According to G0W0@r²SCAN, thortveitite-type Ca2As2O7 (space group #12) has a theoretical band gap by G0W0 to which the spectrum is moved of 6.98 eV and a theoretical band gap by G0W0 of 6.98 eV.
At the G0W0@r²SCAN level, LiAlTiO4 (space group P4122) shows a theoretical band gap by G0W0 to which the spectrum is moved of 5.54 eV and a theoretical band gap by G0W0 of 5.54 eV.
At the G0W0@r²SCAN level, LiTaMoO6 (space group #14) (gap: G0W0, wavelength: 285, thickness: 500) shows a theoretical band gap by G0W0 to which the spectrum is moved of 3.77 eV and a theoretical band gap by G0W0 of 3.77 eV.
At the G0W0@r²SCAN level, CsK4LiSb2 (space group P63/mmc) (gap: G0W0, wavelength: 589, thickness: 50) shows a theoretical band gap by G0W0 to which the spectrum is moved of 1.60 eV.